Calculated properties

Crystal; Symmetry; Functional; Result
LaZnAsTe; R3m, #160; r²SCAN+rVV10; "mass density 5.74 g/cm^3; energy relative to competing phases 223 meV per atom; cohesive energy (E_coh) 3.85 eV per atom"
rubidium mercury fluoride (RbHgF₃); R3̄c, #167; r²SCAN; "mass density 5.26 g/cm^3; cohesive energy (E_coh) 2.77 eV per atom"